Computed values

rev-vdW-DF2 predicts that the band of the N-H stretch of NH bonded to three Al (one mode per cell) at the reacting site after the step N-H* + N-Hf(NH2)3* → (N)2Hf(NH2)2* + NH3 (earlier: HfCl4 binds at N-H and loses Cl as HCl, then NH3 replaces the grafted group's Cl with NH2, releasing HCl (three times)) on (10-10) surface of AlN with one NH2 group bonded to each outermost aluminum and one hydrogen atom to each outermost nitrogen (A_cell = 0.9 nm²) (remark: the product may have lower forms) has a harmonic frequency ω of 3266 cm^-1.
BEEF-vdW on rev-vdW-DF2 geometries predicts that an ordered monolayer of the sulfonic acid C4H10O3S (R-SO3H → RSO3* + H*, R = butyl, H* on a surface anion) on bare tetragonal SrTiO3(001), SrO-ended (2.2 molecules per square nanometre, with 2 in the computational cell) (remark: not checked against measurements) has a reaction energy per molecule relative to the uncoated surface and gas-phase molecules (negative = favorable) of -3.14 eV.
r2SCAN+rVV10//rev-vdW-DF2 predicts that the reaction Si3H8* → SiH3SiH2SiH2* + H* on Si-terminated MnP-type RhSi(011) (axes b < a < c) precovered with 4.4 CH2CHCH2 per nm² (lateral cell area: 1.58 nm²) (remark: the same calculation in rev-vdW-DF2 missed its lab check on clean surfaces' barriers; the layer rearranges into a higher form than its reference, and a lower one may exist) has a reaction barrier measured from the adsorbed reactant of 1.56 eV and an ETS − E(gas-phase reactant) of 1.08 eV.
r2SCAN ΔSCF on HSE06 geometries predicts that a Si atom (bonded to 1 P at 2.33 Å and 3 Si at 2.35 to 2.37 Å; bonded to the added P; 1.8 Å into the Si from the Si/SiO2 interface at the channel's lower face) at a Si dangling bond (backed by two Si and one O) with P in place of the Si (charge 0; 0.3 Å into the Si from the Si/SiO2 interface at the channel's lower face) in a stack of La-doped HfO2/SiO2/Si(001) (remark: atoms' shifts narrowly missed their lab check; one small model of the interface; the frozen core made Si's shifts 12% too large in test molecules) has a ΔEB(Si 2p) referenced to the mean EB inside the Si without the defect of 0.03 eV.